DFT results

r2SCAN+rVV10 gives La2CdTe4 (space group Fd-3m) a formation enthalpy of -1.38 eV/atom.
r2SCAN+U predicts that monoclinic La2FeAlO6 (space group P2_1/c, No. 14) has a formation enthalpy of -3.26 eV/atom.